Computed values

| crystal | symmetry | system | functional | remark | result |
|---|---|---|---|---|---|
| CaRhSn2 | Cmcm | (001) face, 3.7 Å slab | r²SCAN | - | ⟨d_NN⟩ 2.713 Å; film thickness t from the outermost nuclear positions 2.983 Å; shortest interatomic distance 2.666 Å |
| Ir2CoPt | P4mm | - | PET-OMat-S (machine-learned potential) | - | VRH shear modulus G 140.2 GPa; VRH-averaged elastic modulus E 350.1 GPa; C11 473.4 GPa; C12 96.90 GPa; C13 155.4 GPa; C33 333.5 GPa |
| wurtzite magnesium telluride | - | In incorporated on the Mg sublattice, 1 of 18 replaced | MACE-MPA-0 (machine-learned potential) | - | energy of substitution 1.67 eV |
| In3AlAsSb3 | P3m1 | neutral In antisite on the Sb site (site 3 of 3), 32-atom supercell, referenced to the pure elements | LDA | doubtful: it includes the strain energy of another functional's geometry | defect formation enthalpy ΔH_f 1.23 eV |
| NiCuTe | - | (001) thin film, thickness ≈ 12 Å, indices referred to the ordered cell, Fe substituted for the outermost Cu | LDA | - | net spin moment 0.58 μB/atom |
| silver aluminum telluride | I-42d | Ru incorporated on the Ag sublattice, 1 of 8 replaced | GGA-PBEsol | doubtful | total spin moment m_s of the cell 0.185 Bohr magnetons; largest atomic spin magnetic moment 0.091 Bohr magnetons |
| orthorhombic barium vanadium sulfide | - | (010) face, 11.4 Å slab | GGA-PBEsol | - | DOS near E_F (about ±0.2 eV) 0.641 states/eV per atom; DOS spin polarization near E_F 68.80 %; largest atomic spin magnetic moment 0.671 Bohr magnetons |
| TiSnSe4 | C2/m | sheet, 4 layers | vdW-DF-C09 | - | vacuum work function 5.99 eV |
| rock-salt lead selenide | Fm-3m | Pd incorporated on the Pb sublattice, 1 of 16 replaced | r²SCAN | - | energy of substitution 2.25 eV |
| Ba2SnIn | Cm | - | GGA-PBEsol | - | DOS near E_F (about ±0.4 eV) 0.654 states/eV per atom |
| Nb2WSi2 | P4/mbm | (100) face, 13.1 Å slab | HSE12s | - | calculated VBM–CBM gap 0.00 eV |
| TaSn3S4Se4 | Pm | - | optB88-vdW | - | DOS near E_F (about ±0.4 eV) 0.244 states/eV per atom |
| InGa6P7 | P1 | neutral vacant P site (site 3 of 4), 28-atom simulation cell | TASK | doubtful: the moment doesn't fit the electron count, so bands are partly filled on this k-mesh | calculated maximum gap around the Fermi energy 0.779 eV; calculated ε(lowest unoccupied) − ε(highest occupied) 0.000 eV |
| SrAu2Ga2Sn | - | (11-20) film, about 9 Å thick, with Cd for the outermost Au | r²SCAN | - | vacuum work function 3.70 eV |
| HfTi2C | Cmmm | - | r²SCAN | - | lattice parameter a 4.616 Å; b-axis lattice constant 8.762 Å; lattice parameter c 3.088 Å; ρ 7.611 g/cm³; ⟨d_NN⟩ 2.147 Å; shortest interatomic distance 2.093 Å |
| Mg6Pd5Sn | C2/m | neutral vacant Pd site (site 3 of 3), 24-atom simulation cell | GGA-PBEsol | - | DOS near E_F (about ±0.4 eV) 0.348 states/eV per atom |
| In6Al2P5As3 | P1 | N substituting for P (site 3 of 5), 1 in 10 | r²SCAN | - | lattice parameter a 4.104 Å; b-axis lattice constant 7.113 Å; lattice parameter c 14.24 Å; avg. dopant–NN distance (4 neighbors) 2.231 Å; relative change in mean atomic volume -3.047 % |
| Fe2Pd6Ag | C2/m | - | GGA-PBEsol | - | polycrystalline longitudinal elastic wave velocity v_l 4.896 km s⁻¹; polycrystalline shear wave velocity 2.351 km s⁻¹; Debye temperature from elastic constants 324.6 K |
| ordered MoS1.5Te0.5 | Pmc21 | neutral Mo antisite on the Te site, 24-atom simulation cell | LDA | - | total spin moment m_s of the cell 2 Bohr magnetons; largest atomic spin magnetic moment 2.074 Bohr magnetons |
| LaRhGe | I41md | - | r²SCAN | - | heat of formation -0.97 eV per atom |
| BaCu2HfSe4 | I222 | (001) face, 8.5 Å slab | r²SCAN | - | surface energy γ 0.22 J/m² |
| Nb2MoS6 | - | freestanding sheet | GGA-PBEsol | - | heat of formation -1.06 eV per atom |
| BaGa3Si | I4mm | neutral vacant Si site, 45-atom supercell, referenced to the pure elements | r2SCAN+SOC | doubtful: it includes the strain energy of another functional's geometry | defect formation enthalpy ΔH_f 1.24 eV |
| BaNi2Si | - | (100) film, about 10 Å thick | HSE06 | - | DOS near E_F (about ±0.2 eV) 0.385 states/eV per atom |
| bismuth selenide | R-3c | (0001) face, 6.5 Å slab | HSE06 | - | VBM depth below vacuum 5.24 eV |
| Cd4FeOSe4 | I-4 | (100) surface, 9.1 Å film | HSE06 | doubtful | calculated VBM–CBM gap 1.18 eV |
| Pd4AuCu3 | P4/mmm | Ni incorporated on the Cu sublattice (site 2 of 3), 1 of 12 replaced | MACE-MPA-0 (machine-learned potential) | - | energy of substitution 0.38 eV |
| SrInP | - | (100) thin film, thickness ≈ 7 Å, indices referred to the ordered cell, Ca substituted for the outermost Sr | r²SCAN | - | vacuum work function 4.08 eV |
| Au3InBiSb | Amm2 | - | HSE06 | doubtful: it includes the strain energy of another functional's geometry | enthalpy of mixing ΔH_mix from the Cmcm end members Au3InBi2 and Au3InSb2 1.827 meV per atom |
| ordered ZnS0.25Se0.75 | Cm | (010) face, 3.9 Å slab | r2SCAN+D4+SOC | doubtful: it includes the strain energy of another functional's geometry | surface energy γ 0.45 J/m² |
| RaSnF6 | R-3 | - | PET-MAD-S 1.6+D3(BJ) (machine-learned potential) | - | heat of formation -3.44 eV per atom |
| Fe2PtNi | I4/mmm | - | r2SCAN+rVV10 | - | net spin moment 1.76 μB/atom |